- Re₁₁Ta₄Ti in Pm3̄m: r2SCAN meta-GGA calculated E_gap 0.00 eV
- Hf2CuGe4 in Cmcm, dilute Sn solute: r2SCAN meta-GGA solution energy of Sn on the Ge site 0.51 eV, heat of solution of tin on the germanium sublattice at the solubility limit 0.51 eV, relaxation volume of Sn on the Ge site 7.2 Å³
- Ag₇Al₈LiMg₁₆Te₃₂ in I4̄2m: HSEsol atomic volume 31.4 Å^3/atom
- BC₇Hf₈ in Fm3̄m: r2SCAN meta-GGA density 12.50 g/cm^3, crystal binding energy relative to isolated atoms 7.90 eV atom⁻¹, total DOS at the Fermi energy 0.18 per eV per atom